## monoclinic Ta3ZrN6 in P2_1/m, #11
r²SCAN results
atomic volume: 11 Å³ per atom

## tetragonal Rh4YGe6 in I-42m, #121
r²SCAN results
incompressibility: 147 GPa

## trigonal Fe3LaBa2O9 in P-3m1, #164
r²SCAN results
magnetic moment: 0.0 Bohr magnetons per atom

## cubic Ni7O8 (100) surface in Fm-3m, #225
r²SCAN+U results
surface energy σ: 1.2 J m-2